First-principles data

With rev-vdW-DF2, we obtain for a neutral Ta vacancy in KLi6TaO6 [R-3m] (56-atom cell) a M$_{tot}$ per cell of 5.001 μ_B and a highest spin magnetic moment among all atomic sites of 0.572 μ_B.
Calculations on the (110) surface of intermetallic CoPt$_4$Ni [P4/mmm] (7.7-Å-thick slab) with HSE06 yield a net magnetization of 0.81 Bohr magnetons per atom.
With r²SCAN, we obtain for a Mn$_\text{Co}$ center (site 2 of 2) in intermetallic Co$_2$NiCuAl$_4$ [Pmm2] (1 of 8 replaced) an a of 2.844 angstrom, a b of 4.065 angstrom, a cell length c of 8.173 angstrom, an average distance from the dopant site to its 8 nearest neighbors of 2.450 angstrom and a relative change in volume per atom of 0.432 %.
With r²SCAN, we obtain for a Fe$_\text{Cu}$ center in HgCu$_2$SiSe$_4$ [Pmn2$_1$] (1 of 8 replaced) an a of 8.060 angstrom, a b of 6.821 angstrom, a cell length c of 6.597 angstrom, an average distance from the dopant site to its 4 nearest neighbors of 2.438 angstrom and a relative change in volume per atom of 0.632 %.